* Pd3ZnB in Cc: DFT-r2SCAN bulk modulus B_0 152 GPa